DFT results

* SrFe₂(SeO₃)₄ (space group P2/m): HSE06 computed electronic band gap 3.5 eV
* Sr₄N₂ICl (space group R3̄m): r2SCAN+rVV10 me* 0.53 mₑ